First-principles data

Task: estimate the MACE-MPA-0 (machine-learned potential) result for neutral S on the Sn site (next to 3 S and 3 Se) in a sheet of PtSn₂S₃Se₃ (27-atom cell, from the pure elements).
Answer: formation energy 2.52 eV